Simulation summary

[HISS] O vacancy with added H and OH near the interface of SiO2 on Si0.75Ge0.25(001) strained to Si, d_int = 0.3 Å (in Si0.75Ge0.25, from interface #1) (remark: one site in one model; a lower structure may be missing; not checked against measurements): binding energy (positive if bound) relative to a free H atom and a free OH radical (charge 0 before and after) = 6.60 eV, binding energy (positive if bound) relative to a free H atom and a free OH radical (Fermi level at the VBM of Si0.75Ge0.25) = 6.60 eV, binding energy (positive if bound) relative to a free H atom and a free OH radical (Fermi level at mid-gap of Si0.75Ge0.25) = 6.60 eV, binding energy (positive if bound) relative to a free H atom and a free OH radical (Fermi level at the CBM of Si0.75Ge0.25) = 6.60 eV
[HISS] an O vacancy with added H and OH near the interface of HfO2/SiO2 on Si(001), 0.1 Å into the amorphous SiO2 from interface 1, the upper (001) face of Si against SiO2 (remark: one site in one model; a lower structure may be missing; not checked against measurements): binding energy (positive if bound) relative to a free H atom and a free OH radical (charge 0 before and after) = 6.13 eV, binding energy (positive if bound) relative to a free H atom and a free OH radical (Fermi level at the VBM of Si) = 6.13 eV, binding energy (positive if bound) relative to a free H atom and a free OH radical (Fermi level at mid-gap of Si) = 6.13 eV, binding energy (positive if bound) relative to a free H atom and a free OH radical (Fermi level at the CBM of Si) = 6.13 eV